First-principles data

According to HSE06-D3(BJ)//r2SCAN+rVV10, the etch step ClF3(g) → ClF (on 1 As) + 2 F (each on 1 Ga) (ClF3 breaking its Cl-F bond) on bare (110) surface of GaAs (periodic slab with a lateral area of 1.35 nm²) (remark: its k-points omit Γ, so the gap may be too wide) has a computed initial thin-slab band gap including surface states of 2.03 eV, a highest occupied level of the slab relative to the vacuum level before reaction of -5.70 eV and a lowest unoccupied level of the slab relative to the vacuum level before reaction of -3.67 eV.
According to r²SCAN, an O atom (bonded to 3 In and 1 Ga; to 2 In and 1 Ga without the defect; 3.79 Å from the defect) at an O vacancy holding one H (charge +1; as H on metal; the missing O was bonded to 3 In and 1 Ga; nearest metals In at 2.1 Å, Ga at 2.2 Å, In at 2.2 Å, In at 2.5 Å and In at 3.4 Å) in amorphous oxide of In and Ga in the atomic ratio 3:1 (remark: such values missed their lab check; a learned potential made the glass; the sign means little, as η is near 1) has a C_Q(¹⁷O) of -3.39 MHz and an electric-field-gradient (EFG) asymmetry η of 0.91.
According to r2SCAN+rVV10, ZrCl4 on clean TaC(100) (not dissociated, surface concentration 0.78E14 cm-2) has a min. d(Cl–Ta), adsorbate Cl to surface Ta of 2.62 Å, a min. d(Zr–C), adsorbate Zr to surface C of 2.11 Å and a largest Δd(Zr-Cl) on adsorption of 0.177 Å.
According to r²SCAN, Mn substituting for Ti at the coincidence interface of C54 TiSi2(001) with Ti-terminated TiN(111) (substituting on the most compressed Ti site, one solute atom per 1.38 nm², matched at 7:19 surface cells, rotated by 4.2°, TiN strained by -3.1% and -3.6%, with a the shortest axis and c the longest) (remark: not checked against measurements; an idealized interface, with no sites tried inside the TiN; the host has moments that may be an artifact; the interface was relaxed in a higher electronic state) has an energy change on moving the solute from a substitutional site in bulk TiSi2 to the segregation site of -0.30 eV.
At the r2SCAN with HSE06 band edges level, a substitutional Ru impurity at the In site in ordered In0.5Al0.5P (P-4m2) (best-case growth conditions for incorporation, μ_Ru = -0.72 eV and μ_In = -0.09 eV with the elemental standard states as zero) (remark: an unsure finite-size correction; not checked against measurements) shows a formation energy at the VBM for charge state -3 of 8.98 eV.
At the r2SCAN ΔSCF on r2SCAN+rVV10 geometries level, a C atom (bonded to 2 H and 2 C; one of 2 alike) of intact adsorbed BuOH on bare (111)-oriented copper surface (at a coverage of 1.14/nm²) (remark: not checked against measurements) shows an initial-state part of the C 1s shift (relative to C bonded to 2 H and 2 C in gaseous BuOH, a mean over 2 such atoms, after adding the adsorbate-free surface's work function) of 1.10 eV.
At the LDA level, layered hexagonal AlN with Hf donors on 6.25% of the cation sublattice and compensating metal-site vacancies on 2.08% of it, flat layers imposed (lattice-matched in plane to wurtzite (0001), biaxially strained by +1%, one SQS supercell (Al44Hf3N48)) (remark: the same calculation in HSE06 missed its lab check) shows a computed band gap (counting any defect levels) of 2.63 eV.
According to r²SCAN, Ti on the Si sublattice at the Σ5 (210)[001] symmetric tilt GB of NiSi2 with the fluorite structure (Si substitutional site, 1.9 Å off the boundary plane, 1 solute/1.30 nm²) (remark: not checked against measurements) has an energy change on moving the solute from a substitutional site in bulk NiSi2 to the segregation site of -0.52 eV.